Calculated properties

Compound	Space group	Method	Result	experiment
Y2Ge	P-62m	r2SCAN+rVV10	theoretical density 5.42 g/cm^3; energy relative to competing phases 41 meV/atom; cohesion energy 5.06 eV per atom; total DOS at the Fermi energy 0.33 per eV per atom	-
orthorhombic Sc2TeS2	Immm, No. 71	DFT-r2SCAN	theoretical density 3.71 g/cm^3; energy relative to competing phases 20 meV/atom; cohesion energy 5.17 eV per atom	-
monoclinic Ba4Au2O7	P2_1/c, No. 14	r2SCAN+U	theoretical density 7.68 g/cm^3; energy relative to competing phases 8 meV/atom	-
MgV2O5	Cmcm	r2SCAN+U	theoretical density 3.39 g/cm^3	-
orthorhombic TlCrO3	Pnma, No. 62	r2SCAN+U	theoretical density 9.11 g/cm^3; energy relative to competing phases 50 meV/atom	-
Co3Si	P63/mmc	DFT (LDA)	theoretical density 8.65 g/cm^3; energy relative to competing phases 39 meV/atom; total DOS at the Fermi energy 1.13 per eV per atom	-
orthorhombic RbAuO2	Cmcm, No. 63	DFT-r2SCAN	theoretical density 6.02 g/cm^3; energy relative to competing phases -114 meV/atom; cohesion energy 3.32 eV per atom	density 6.2 g/cm³ (KCuO2 type, X-ray diffraction)
tetragonal Cd5Te4S	I-4, No. 82	r2SCAN+rVV10	theoretical density 5.65 g/cm^3; energy relative to competing phases 12 meV/atom; cohesion energy 2.52 eV per atom	-
cubic Ti3AlN	Pm-3m, No. 221	DFT-PBEsol	theoretical density 4.49 g/cm^3; energy relative to competing phases 32 meV/atom; total DOS at the Fermi energy 0.78 per eV per atom	-
orthorhombic W2AlB2	Cmmm, No. 65	DFT-r2SCAN	theoretical density 12.48 g/cm^3; energy relative to competing phases 50 meV/atom; cohesion energy 6.68 eV per atom; total DOS at the Fermi energy 0.31 per eV per atom	-
monoclinic Si2TeS	P2_1/m, No. 11	DFT-r2SCAN	theoretical density 3.80 g/cm^3; energy relative to competing phases 525 meV/atom; cohesion energy 3.45 eV per atom	-
monoclinic PtTeICl	P2_1/m, No. 11	rev-vdW-DF2	theoretical density 7.84 g/cm^3; energy relative to competing phases -31 meV/atom	-